With DFT-r2SCAN, we obtain for a random substitutional alloy of Sr<sub>3</sub>Al<sub>2</sub>Sn<sub>1.5</sub>Si<sub>0.5</sub> (Immm) an energy of formation of -0.6 eV per atom.